DFT results

crystal, case, functional, remark, ¹⁷O quadrupole coupling constant (C_Q) [MHz]
amorphous indium zinc oxide with an atomic In:Zn ratio of 1:1, "O atom (bonded to 2 In and 2 Zn at 1.97 to 2.24 Å), defect-free, melt-quenched sample 5", LAK on r2SCAN geometries, "such values missed their lab check; a learned potential made the glass; the sign means little, as η is near 1", -1.00